Pd3Au (Fm-3m) was studied in PET-MAD-S 1.6 (machine-learned potential) (remark: doubtful: the cell and its end members may not have kept one structure), where its energy of mixing from Au and Pd in the Im-3m structure equals -29.72 meV/atom.